{"formula": "Re at a Σ3(110) twist GB in bcc Mo", "case": "Γ = 1/0.84 atoms/nm²", "xc": "r2SCAN meta-GGA", "remark": "not checked against measurements", "E_seg^FS (substitutional site in bulk Mo → as-cleaved surface site, negative = bound) [eV]": 0.00}